RuPd$_{4}$PtSi$_{3}$ (space group Amm2, No. 38); DFT (PBEsol); volume: 14.0 Å³/atom
U$_{4}$Te$_{3}$O$_{4}$ (space group I4/mmm, No. 139), uniaxial [001] strain of +4.5%; PBEsol+U; net moment: 0.90 μB/atom